First-principles data

clean (001)-oriented monoclinic HfO2 surface, surface Hf atom (bonded to 5 O, and to N of the adsorbate; 0.6 Å below the adsorbate-free surface's top heavy atom; one of 2 alike) beside intact adsorbed Hf(NMe2)4, adsorbed at an areal density of 0.95/nm² / r2SCAN+rVV10 (remark: the surface is metastable, as it has a lower form; partly dissociated, with a bond stretched by over 18%; includes a rearrangement of the slab) / minimum Hf–O bond length: 1.94 Å / distance from Hf to its farthest bonded O neighbor: 2.28 Å / Hf(surface)-N(adsorbate) bond distance: 2.26 Å